Calculated properties

| formula | space group | system | method | remark | result |
|---|---|---|---|---|---|
| PtRh4Ta5(1 1 0) slab | P4/mmm, #123 | film 4.0 angstroms in thickness | HSE06 | - | work function φ 4.08 eV |
| Al4CoRh2 | P4/mmm, #123 | - | r2SCAN | - | DOS within ~0.4 eV of EF 0.430 states/eV per atom |
| MnAg2F5 | C2/c, #15 | - | PBEsol | doubtful: it relaxed to a cell whose proportions differ from the given one's by over 8% | largest on-site spin moment 3.303 μ_B |
| Ag2AuCa4 | R-3m, #166 | Cd-for-Ag substitution, 1 out of 8 | HSE06 | - | energy of substitution 0.10 eV |
| Ni7Si3(1 0 0) slab | C2/m, #12 | film 17.9 angstroms in thickness | PET-OMat-S (machine-learned potential) | - | γ_surf 2.01 J/m2 |
| Mo4BSi(1 0 1) slab | P4/mcc, #124 | film 7.4 angstroms in thickness | PBEsol | - | DOS within ~0.2 eV of EF 0.685 states/eV per atom |
| Hf2Zr3N5 | I4/mmm | - | HSE06 | - | calculated energy band gap 0.00 eV |
| Ag2CaTeSe4(1 1 0) slab | Imma, #74 | film 11.3 angstroms in thickness | PBEsol | - | work function φ 4.80 eV |
| GaZnAg2Sc4(11-20) slab | R-3m, #166 | film 7.1 angstroms in thickness | HSE06 | - | calculated energy band gap 0.00 eV |
| Tl2Li3Br5 | C2/m, #12 | - | DD-r2SCANH | - | calculated max. energy gap near EF 5.044 eV; calculated occupied-unoccupied gap 5.044 eV |
| ZrIr | Cmcm | (001) surface, 4.3 Å film | PBEsol | - | work function φ 3.97 eV |
| ordered PtS0.2Se1.8 | P3m1, #156 | neutral vacancy on the Se sublattice (site 2 of 9), pure-element reservoirs, 60-atom supercell | rVV10 | - | E_f 1.69 eV |
| SnIn4Te5 | I4/mmm, #139 | - | PBEsol | - | E_form -0.28 eV per atom |
| Ga2Ni5Sb(1 0 0) slab | I4/mmm, #139 | film 9.3 angstroms in thickness | LDA | doubtful: it includes the strain energy of another functional's geometry | γ_surf 1.79 J/m2 |
| Fe3VTa2(10-10) slab | P6_3/mmc, #194 | film 4.2 angstroms in thickness | r2SCAN | doubtful | magnetization M 1.08 Bohr magnetons per atom |
| IrY3O | Cmcm, #63 | - | SevenNet-l3i5 (machine-learned potential) | without LO-TO splitting | ω_max(Γ) 313 cm⁻¹ |
| titanite-type CaGe2O5 | C2/c, #15 | Se-for-Ge substitution (6-fold site), 1 out of 8 | r2SCAN | - | calculated max. energy gap near EF 3.074 eV; calculated occupied-unoccupied gap 3.074 eV |
| Zr8CN2 | C2/m | (010) surface, 3.8 Å film | r2SCAN | - | DOS within ~0.2 eV of EF 1.240 states/eV per atom |
| AlFeCu2O4(10-10) slab | P-3m1, #164 | film 4.9 angstroms in thickness | r2SCAN | - | VBM depth below vacuum 4.96 eV |
| Au6Rb4Cs2Sb3As | Pm, #6 | - | r2SCAN | doubtful | hole effective mass (harmonic mean over directions) 0.514 m0 |
| Sn3Zr2S7Se3 | Cm, #8 | - | MACE-MPA-0+D3(BJ) (machine-learned potential) | without LO-TO splitting | ω_max(Γ) 310 cm⁻¹ |
| SnInAu | P6_3mc, #186 | Zn-for-Au substitution, 1 out of 8 | r2SCAN | - | DOS within ~0.4 eV of EF 0.389 states/eV per atom |
| Rb2MgCdF6 | Fm-3m | Cu substituting for Cd, 1 in 4 | HSE06 | - | a-axis length 8.446 Å; ⟨dNN⟩ (dopant site, 6-fold coordination) 2.091 Å; lattice volume change on a per-atom basis -2.010 % |
| ordered SnSe0.25Te0.75(1 1 0) slab | P2/c, #13 | film 11.1 angstroms in thickness | rev-vdW-DF2 | doubtful: it includes the strain energy of another functional's geometry | γ_surf 0.39 J/m2 |